Simulation summary

r2SCAN-L predicts that MoCS (space group Cmc2_1) has a density of states within about 0.2 eV of the Fermi level of 0.210 states/eV per atom.
HSEsol gives the (110) face of Nb6CP2 (space group C2/m) (12.7 Å thick layer) a density of states within about 0.2 eV of the Fermi level of 0.435 states/eV per atom.